Simulation summary

Compound; System; Theory; Remark; ΔG°(25 °C) [kJ/mol]
aqueous conversion of [Zr(C3H3O4)(OH)(H2O)5]²⁺ (dodecahedral, singlet, ligand bound by 2 carboxyl O, protonated at carboxyl O) to [Zr(C3H3O4)(OH)(H2O)4]²⁺ (pentagonal bipyramidal, singlet, ligand bound by 2 carboxyl O, protonated at carboxyl O); "balanced by liquid water; ligand, in any protonation state: malonate"; ωB97M-V/SMD//B3LYP-D4 with 12 explicit outer waters and a learned potential's vibrations; "not checked against measurements; unsure by about 10 kJ/mol"; 1.0
aqueous conversion of [WO2(C2H4O2)(OH)2(H2O)] (distorted octahedral, singlet, ligand bound by 1 carboxyl O, protonated at carboxyl O) to [WO2(C2H3O2)(OH)(H2O)] (octahedral, singlet, ligand bound by 2 carboxyl O); "balanced by liquid water; ligand, in any protonation state: acetate"; LC-ωPBE-D3(BJ)/SMD//B3LYP-D4 with no outer waters; not checked against measurements; -1.3